Simulation summary

aminated (001)-oriented monoclinic HfO$_2$ with surface densities of 3.8 nm⁻² for bridging NH$_2$ and 3.8 nm⁻² for bridging OH, Cl atom (bonded to B; accepting an H bond from N; one of 2 alike) of intact adsorbed BCl3, adsorbate coverage of 0.95 per nm²
functional: HSE06 ΔSCF on r2SCAN+rVV10 geometries
remark: its lab check passed, but had no case like this; the surface is metastable, as it has a lower form
Cl 2p3/2 binding energy (referenced to the vacuum level of the adsorbate-free surface, calibrated to one measured line): 203.50 eV

amorphous In-Ga-Zn-O (In:Ga:Zn = 2:3:1), O atom (of a hydroxyl; neighbours Ga at 1.89 Å (which has 4 O), Ga at 2.11 Å (5 O); H at 0.971 Å; 0.97 Å from the defect) at interstitial H (charge +1; as a hydroxyl; nearest metals Ga at 2.4 Å, Ga at 2.5 Å, Ga at 3.2 Å, Ga at 3.2 Å and In at 3.5 Å)
functional: LAK on r2SCAN geometries
remark: such values missed their lab check; a learned potential made the glass; includes a lasting rearrangement of the glass
C_Q(¹⁷O): -6.10 MHz
asymmetry η$_Q$ of the quadrupole coupling tensor: 0.57

amorphous In-Ga-Zn-O (In:Ga:Zn = 3:2:1), In atom (bonded to 5 O; 3.74 Å from the defect) at interstitial H (charge -1; as H on metal; nearest metals Zn at 1.6 Å, In at 1.9 Å, In at 2.8 Å, Ga at 3.1 Å and In at 3.4 Å)
functional: DFT (r2SCAN)
remark: not checked against measurements; a learned potential made the glass; usually not the lowest form at this charge; includes a lasting rearrangement of the glass; without the cell's charged background, about 0.2 eV higher per unit of positive charge; with the core hole its sign may differ
initial-state contribution to the In 1s binding energy shift from the average over In atoms in the defect-free film: -0.01 eV
initial-state contribution to the In 1s binding energy shift, referenced to the same atom with no defect present: 0.04 eV

gas-phase complex formed between MoF$_5$ and HN(CH$_3$)$_2$ before protolysis releases HF and leaves Mo(N(CH$_3$)$_2$)F$_4$, doublet state
functional: ωB97M-V//ωB97X-D3(BJ)
remark: not checked against measurements
enthalpy at 298 K with respect to the infinitely separated reactants: -155.3 kJ/mol

4H-SiC in P63mc, N on C's site next to Si on C's site, 4H polytype, charge +1, on the C site with 4 Si at 1.89 Å and the C site with 4 Si at 1.88 to 1.90 Å
functional: DFT (r2SCAN)
remark: such values missed their lab check
initial-state C 1s core-level binding-energy shift relative to the perfect crystal, averaged over 2 atoms 3.4 Å from the defect center: 0.53 eV
C 1s binding energy shift relative to defect-free bulk in the initial-state approximation (single atom 3.8 Å from the defect centre): 0.60 eV
initial-state C 1s core-level binding-energy shift relative to the perfect crystal, averaged over 2 atoms 4.0 Å from the defect center: 0.48 eV
initial-state C 1s core-level binding-energy shift relative to the perfect crystal, averaged over 2 atoms 4.4 Å from the defect center: 0.46 eV

SiH$_2$CH$_3$/TaSi$_2$(10$\bar{1}$2) (Si termination, CH$_3$ precoverage 7.9 nm⁻²), slab cell with a surface area of 1.53 nm²
functional: rev-vdW-DF2
remark: the surface itself rearranges; the layer rearranges into a higher form than its reference, and a lower one may exist; an adsorbed state may be short-lived; the layer has a lower arrangement that the search missed
adsorbate net charge from Bader charge analysis: -0.22 e
work-function difference between the surface with and without the adsorbate: -0.11 eV
highest adsorbate normal-mode frequency (harmonic approximation): 3064 cm-1

O vacancy capturing one H in amorphous In-Hf-O (In:Hf = 5:1), site-averaged, E$_F$ at the CBM, relative to ½O$_2$ and ½H$_2$
functional: DD-PBE0
remark: a learned potential made the glass; not checked against measurements
defect formation energy, q = +1: 3.29 eV

Al(EtCp)I2 adsorbed on Al-terminated Ni2Al3(10-11)
functional: detailed balance with unit sticking on rev-vdW-DF2
remark: this method missed its lab check on binding energies; an adsorbate's ring lies on the surface, and has nearly left its metal; some starts fell apart, so it may be short-lived
log10 of the desorption rate constant in s⁻¹ at 200 °C: -12.8
log10 of the desorption rate constant in s⁻¹ at 300 °C: -7.4
log10 of the desorption rate constant in s⁻¹ at 400 °C: -3.6

WC in P$\bar{6}$m2, freestanding 0.71-nm-thick (0001)-oriented thin film, thickness 5 atomic layers, two W-terminated surfaces, plus an ordered top-side F adlayer, areal density 6.8 at./nm², T = 300 K, I ∥ [1$\bar{1}$00]
functional: PBEsol + non-self-consistent spin-orbit coupling on rescaled r2SCAN geometries
remark: not checked against measurements
ballistic conductance per unit width: 5.02 G₀/nm
Sharvin conductance per unit area: 0.550 ×10¹⁵ S/m²
ballistic conductance per area normalized to the bulk value: 1.85
conductivity ratio σ/σ$_{bulk}$ assuming equal, constant relaxation times: 1.44
ballistic conductance normalized to the clean-film value in the same crystallographic direction: 0.817

CoAl in Pm$\bar{3}$m, compression ∥ [100], all other σ$_{ij}$ = 0
functional: DFT (r2SCAN)
remark: run without spin, though a magnetic state lies lower at the highest stress
Co–Co distance for the most elongated neighbor pair under 0% compressive strain: 2.820 angstrom
Co–Co distance for the most elongated neighbor pair under 0.8% compressive strain: 2.826 angstrom
Co–Co distance for the most elongated neighbor pair under 2% compressive strain: 2.834 angstrom
Co–Co distance for the most elongated neighbor pair under 4% compressive strain: 2.850 angstrom
Co–Co distance for the most elongated neighbor pair under 6% compressive strain: 2.865 angstrom

Ni3Al in Pm-3m, randomly placed Ni atoms on Al sites, 5.8 per 100 lattice sites, or 23% of the Al sites, begun with parallel moments
functional: DFT (PBEsol)
ρ$_{calc}$: 8.13 g cm⁻³
volume change relative to the perfect crystal with the same number of lattice sites (uncertainty at least 0.5 percentage points): -1.1 %

amorphous Al$_2$O$_3$ with 7.2 OH groups/nm², surface O atom (bonded to H and 2 Al, and to Zr of the adsorbate; donating an H bond to O; 1.2 Å below the adsorbate-free surface's top heavy atom) beside intact adsorbed Zr(NMe2)4, adsorbate coverage of 0.45 per nm²
functional: r2SCAN on r2SCAN+rVV10 geometries
remark: one small patch, and a learned potential made the glass; the surface is metastable, as it has a lower form; at best metastable, as a reacted form is lower
ground-state QTAIM charge of O: -1.52 e
QTAIM charge of O in the presence of the core hole, including the hole's charge: -0.91 e

H elimination from adsorbed CH$_3$CHCH$_2$ to adsorbed CH$_2$CHCH$_2$ on Si-terminated IrSi(011) (lattice axes b < a < c) carrying 5.1 Cl/nm², slab cell with a surface area of 1.57 nm²
functional: harmonic transition-state theory on rev-vdW-DF2
remark: this method missed its lab check on clean surfaces' barriers; the layer rearranges into a higher form than its reference, and a lower one may exist
log₁₀ of the forward rate constant k$_f$ (s⁻¹) at 200 °C: 9.4
log₁₀ of the forward rate constant k$_f$ (s⁻¹) at 300 °C: 10.1
log₁₀ of the forward rate constant k$_f$ (s⁻¹) at 400 °C: 10.5
log₁₀(k_−1/s⁻¹), reverse step, per site with θ = 1 for each reacting adsorbate, T = 300 °C: 9.1

amorphous In-Ga-O with In:Ga = 3:1, O atom (bonded to 3 In and 1 Ga; 2.54 Å from the defect) at interstitial H (charge -1; as H on metal; nearest metals In at 1.8 Å, In at 2.3 Å, Ga at 2.4 Å, Ga at 2.6 Å and Ga at 2.9 Å)
functional: HSE06 on r2SCAN geometries
remark: such values missed their lab check; a learned potential made the glass; it may ionize in a larger cell; usually not the lowest form at this charge
C_Q(¹⁷O): 3.80 MHz

HfC in Fm$\bar{3}$m, vacancy-assisted Sn migration, on the C sublattice, in a pair with one C vacancy
functional: RPBE on r2SCAN geometries
remark: not checked against measurements
binding energy of the solute–vacancy pair (positive values mean binding): 0.17 eV

Al2O3 on GaN(0001), O atom (bonded to 1 H at 0.98 Å, 2 Al at 1.97 to 2.08 Å and 1 Ga at 1.98 Å; bonded to the added H; 0.8 Å into the amorphous Al2O3 from the interface at the Ga face (0001) of GaN) at an O vacancy with added 2 H (charge +2; 0.9 Å into the amorphous Al2O3 from the interface at the Ga face (0001) of GaN) in a stack
functional: hybrid DFT (HSE06)
remark: one small model of the interface; the glass has partly ordered
q$_{IAO}$(O) in the ground state: -0.69 e

wurtzite GaN in P63mc, Cd on Ga's site next to Si on Ga's site, charge 0, C1 symmetry, local vibrational mode: the 10th highest of 10 found about its light atoms, in a phonon gap
functional: DFT (r2SCAN)
remark: its lab check passed, but had no case like this; the defect has a further local mode, which wasn't calculated
²⁸Si→³⁰Si isotope shift of the harmonic frequency for the defect's Si atom: -5.4 cm-1

Si(110) with a monolayer of H (one on each outermost Si atom), etch step (*Si)(*SiH)SiH2 + H(g) → (*Si)SiH3 + *SiH• (H• breaking the Si-Si chain bond; once the site has reacted with 1 H2), A$_{cell}$ = 1.25 nm²
functional: HSE06-D3(BJ)//r2SCAN+rVV10
remark: not checked against measurements
energy change on forming the product from the separated reactants: -0.93 eV

rutile SnO2 in P42/mnm, Cr on Sn's site, charge 0, spin 1, about D2h symmetry, nucleus: O with 1 Cr at 1.96 Å and 2 Sn at 2.08 Å, 1.96 Å from the atom with the most spin, mean of 4 alike
functional: r2SCAN on HSE06 geometries
remark: in a test radical the isotropic part was over 25% off the all-electron value
Fermi contact hyperfine coupling a$_{iso}$ of ¹⁷O: 0.63 MHz
uniaxial hyperfine constant b of the oxygen-17 nucleus (A∥ = a + 2b): 1.25 MHz

W$_2$C in P$\bar{3}$1m, vacancy-assisted In migration, on the W sublattice, in a pair with one W vacancy
functional: optB86b-vdW on r2SCAN geometries
remark: the same calculation in r2SCAN missed its lab check
E$_a$ for diffusion at constant c$_v$: 2.71 eV

hydroxyl-covered monoclinic ZrO$_2$($\bar{1}$11) with a bridging OH density of 4.5 × 10¹⁴ cm⁻², surface O atom (bonded to 3 Zr, and to Si of the adsorbate; 0.9 Å below the adsorbate-free surface's top heavy atom) beside the adsorbed product of the step O-H* + SiH2Cl2 → O-SiH2Cl* + HCl, adsorbate coverage of 0.75 per nm²
functional: r2SCAN ΔSCF on r2SCAN+rVV10 geometries
remark: its lab check passed, but had no case like this; the product may have lower forms
O 1s binding energy (referenced to the vacuum level of the adsorbate-free surface, calibrated to one measured line): 535.29 eV
O 1s binding energy shift relative to the substrate peak: 0.63 eV
initial-state contribution to the O 1s core-level shift relative to the substrate peak: 0.23 eV
O 1s XPS shift due to final-state effects, measured from the substrate's own peak: 0.40 eV

Ge dangling bond backed by two Si and one Ge near the interface of SiO$_2$ on relaxed Si$_{0.25}$Ge$_{0.75}$(001), 1.4 Å into the Si0.25Ge0.75 from interface 1, total charge 0, reaction: Ge• + NH3 → Ge-NH2 + H
functional: HISS
remark: one path at one site in one model; the bonds that change differ from those named; the released atom ends up bonded, not free; an end point may not be fully relaxed; the path dips below its start; the products have a lower arrangement; not checked against measurements
energy of the final state relative to the initial state: 0.61 eV

gaseous Ge(O)Me, name: methyloxogermanium
functional: G0W0@ωB97X-D3(BJ)//ωB97X-D3(BJ)
remark: not checked against measurements
IE of occupied level 1, numbered from the top with degenerate levels merged: 9.1 eV
IE of occupied level 2, numbered from the top with degenerate levels merged: 10.3 eV
IE of occupied level 3, numbered from the top with degenerate levels merged: 10.7 eV
IE of occupied level 4, numbered from the top with degenerate levels merged: 11.1 eV
IE of occupied level 5, numbered from the top with degenerate levels merged: 11.4 eV
IE of occupied level 6, numbered from the top with degenerate levels merged: 12.4 eV

transition state in the aqueous oxidation of the Si-B bond of SiH2(OH)-BH3⁻ (a cluster model of boron-doped silicon) by H2O2 with HCl, 3 further explicit waters, etchant at 1 mol/L, its parts already together, one-step oxidation; at this point: Si-O forms, B-O forms, Si-B breaks, O-O breaks and H transfer
functional: B3LYP-D4/C-PCM
Si–B(leaving group) distance: 2.053 angstrom
imaginary frequency magnitude: 632 cm-1
forming Si–O bond distance: 2.434 angstrom
angle between the incoming and leaving groups at the reaction center: 69 °

Ir(C$_2$H$_4$)$_2$(acac) adsorbed on Ir(211) precovered with 2.2 B per nm², 1.82 nm² cell, acac: acetylacetonate
functional: rev-vdW-DF2
remark: it may split as it lands
adsorbate net charge from Bader charge analysis: -0.04 e
work-function difference between the surface with and without the adsorbate: -1.15 eV
highest adsorbate normal-mode frequency (harmonic approximation): 3102 cm-1

amorphous SiO$_2$ with 4.1 OH/nm², band of the Si-O stretch of OH bonded to Si (mixed with the motion of the slab's own bonds; the lower in wavenumber of 2 such; 3 modes per cell), 1.5 nm² per periodic cell
functional: r2SCAN+rVV10
remark: one small patch, and a learned potential made the glass
average length of the bonds undergoing the stretching vibration: 1.626 angstrom
Cartesian force constant of the bonded pair projected onto the bond axis: 27.1 eV/Å²
proportion of the band due to the named motion: 60 %

gas-phase dissociative ionization e⁻ + TeMe(NiPr2) → Te(NiPr2)⁺ + CH3 + 2 e⁻
functional: PBE0-D3(BJ)//ωB97X-D3(BJ)
remark: not checked against measurements; a ground state's spin is unsure
thermochemical threshold at 0 K: 9.11 eV

amorphous In-Ga oxide (In:Ga = 2:1), O atom (bonded to 4 In; 3.92 Å from the defect) at interstitial H (charge +1; as a hydroxyl; nearest metals In at 2.5 Å, In at 2.6 Å, In at 2.8 Å, Ga at 2.8 Å and In at 3.1 Å)
functional: DFT (r2SCAN)
remark: not checked against measurements; a learned potential made the glass; without the cell's charged background, about 0.2 eV higher per unit of positive charge; with the core hole its sign may differ
initial-state contribution to the O 1s binding energy shift from the average over O atoms in the defect-free film: 0.29 eV
initial-state contribution to the O 1s binding energy shift, referenced to the same atom with no defect present: 0.19 eV

Ru/o-Hf$_{0.5}$Zr$_{0.5}$O$_2$/Ru stack in short circuit ((111)-oriented Pca2_1 film, (0001)-oriented metal), 6 cation planes thick, ordered alloy, hcp Ru strained to fit the film, abrupt single-domain model, polarization counted from cubic fluorite, with Al in place of the metal of the electrode's first plane at its top interface, at the top electrode
functional: PBEsol on r2SCAN+rVV10 geometries
remark: the same calculation in r2SCAN+rVV10 missed its lab check; includes any change in the interface's bonding
change in electron barrier height on polarisation reversal (pointing away from the electrode minus towards it): -0.22 eV

vapor-phase ligand metathesis of Co(CH$_2$CHCH$_2$)(CO)$_3$ with BCl$_3$ giving CoCl(CO)$_3$ and BCl$_2$CH$_2$CHCH$_2$
functional: ωB97X-D3(BJ)
entropy change at 298 K and 1 bar from the separated reactants to the singlet activated complex of step 1 of 2: -181.3 J/(mol K)
zero-point vibrational energy (ZPVE) of the transition state relative to the separated reactants for singlet step 1 of 2: 1.7 kJ/mol

Si–O bond cleavage in Si(OH)$_3$-OSiH$_3$ (a cluster model of SiO$_2$) by H$_3$PO$_4$ in aqueous solution, 6 extra explicit H2O, [etchant] = 1 M, associative alternative to the lowest pathway found
functional: ωB97M-V/C-PCM//B3LYP-D4
remark: this method missed its lab check
largest free energy barrier at 25 °C measured from the reactants or any preceding minimum: 83.5 kJ/mol

gas-phase OA reaction Rh(hfac)(CO)$_2$ + CH$_4$ ⟶ RhH(hfac)(CH$_3$)(CO)$_2$, hfac: hexafluoroacetylacetonate
functional: transition-state theory with Eckart tunneling on PBE0-D3(BJ)//ωB97X-D3(BJ)
remark: the same calculation in ωB97M-V missed its lab check on rates; may be far slower at low pressure
decadic logarithm of the reaction rate constant in cm³ per molecule per second at 100 °C in the high-pressure limit: -34.2
decadic logarithm of the reaction rate constant in cm³ per molecule per second at 200 °C in the high-pressure limit: -29.6
decadic logarithm of the reaction rate constant in cm³ per molecule per second at 300 °C in the high-pressure limit: -26.5
decadic logarithm of the reaction rate constant in cm³ per molecule per second at 400 °C in the high-pressure limit: -24.3